First-principles data

gas-phase reaction Zr(N(CH3)2)3Cp → Zr(N(CH3)2)2Cp + N(CH3)2; a collision-limit estimate on r2SCAN-D4//PBE0-D3(BJ) with Lindemann falloff (remark: not checked against measurements); lg(k_upper / s⁻¹) at 300 °C, 100 Pa of N2 -9.5
a-In–Ga–Zn–O with cation ratio In:Ga:Zn = 5:1:3, O atom (bonded to 3 In and 1 Ga; 3.95 Å from the defect) at interstitial H (charge -1; as a hydroxyl; nearest metals Ga at 2.4 Å, Ga at 2.6 Å, Zn at 2.6 Å, In at 2.7 Å and In at 2.8 Å); r²SCAN (remark: not checked against measurements; a learned potential made the glass; it may ionize in a larger cell; metals trap two of the electrons, and in HSE06 such forms are almost never as stable as charge +1; includes a lasting rearrangement of the glass; without the cell's charged background, about 0.2 eV higher per unit of positive charge; with the core hole its sign may differ); O 1s binding energy shift in the initial-state approximation, relative to the O mean in the pristine film 0.43 eV; change in the atom's initial-state O 1s binding energy on introducing the defect 0.15 eV
I-elimination step cyclo[CH(SiI2)CHCHCHCH]* → cyclo[CH(SiI)CHCHCHCH]* + I* on a CoSi(100) slab with Co/Si termination; rev-vdW-DF2 (remark: not checked against measurements; a bond is so stretched that an adsorbate may be little more than its pieces); surface reaction energy ΔE, each adsorbate in its own cell -0.02 eV
hexagonal InN (indium nitride) in P6_3mc, slip by 1/3[1-100] on (0001), glide-set plane; PBEsol on r2SCAN geometries (remark: not checked against measurements); unstable stacking-fault energy, relaxed only along the normal 1395 mJ/m²; generalized stacking fault energy (GSFE) at the end of the slip path, relaxed only normal to the fault plane 70.2 mJ/m²
adsorbed SF4 on Si(111):H with every surface Si site bearing one H, undissociated, 0.87 molecules/nm²; r2SCAN+rVV10; closest-contact distance between adsorbate S and surface H atoms not bonded to each other 2.78 Å; maximum change in S–F bond length upon adsorption 0.010 Å
hexagonal GaN (gallium nitride) in P6_3mc, recoiling Ga atom, 192-atom wurtzite supercell at 0 K, primary knock-on atom bound to 4 N, driven away from one of them approx. 3° off that bond line, 67° from aiming at a bonded neighbour, inclined 72° to the c axis, launch line offset 1.3 Å from the Ga atom 4.3 Å ahead; r2SCAN molecular dynamics (remark: not checked against measurements); total formation energy of the relaxed defects left by a recoil of 24.8 eV 11.76 eV
bare Ru(0001) surface, Cl atom (bonded to Mo, and to 2 Ru of the surface; one of 2 alike) of intact adsorbed MoCl5, coverage 0.99 × 10¹⁴ cm⁻²; PBEsol ΔSCF on r2SCAN+rVV10 geometries (remark: its lab check passed, but had no case like this); Cl 2p3/2 core-level binding energy relative to E_F (calibrated against one experimental peak) 198.94 eV
MgO (magnesium oxide), Nb_Mg defect, charge state +3, free-carrier scattering neglected; HSE06 (partly with r2SCAN force constants) + T-matrix and Boltzmann transport (remark: the same calculation in r2SCAN missed its lab check on dopants that give free carriers; the defect's scattering is probably a little low); defect concentration for a 10% reduction in lattice thermal conductivity at room temperature 2e+19 per cm³; defect concentration for a 50% reduction in lattice thermal conductivity at room temperature 2.9e+20 per cm³